First-principles data

crystal, system, method, remark, quadrupole coupling C_Q of ⁷¹Ga [MHz]
amorphous InGaZnO₄ generated with a cooling rate of 3 K/ps, "Ga atom (bonded to 4 O at 1.84 to 1.86 Å), pristine, quenched model 1", HSE06 on r2SCAN geometries, such values missed their lab check; a learned potential made the glass, 18.9